DFT results

| Compound | Symmetry | Functional | Result |
|---|---|---|---|
| Hf₁₂Ti₃₅Re | No. 38 | r²SCAN | formation energy 0.03 eV/atom |
| ScAlTe₃ | No. 36 | r²SCAN | density 4.63 g/cm³; energy above competing phases 1 meV/atom; cohesive energy 3.89 eV/atom |
| BaTa₂Se₄ | No. 57 | HSE06 | theoretical least direct gap 1.02 eV; theoretical band gap with spin-orbit coupling 0.79 eV |
| Ba₃NiAs₂Cl₄ | No. 11 | r2SCAN+rVV10 | density 3.89 g/cm³; energy above competing phases 169 meV/atom; cohesive energy 4.27 eV/atom; states at Fermi level 0.24 per eV per atom |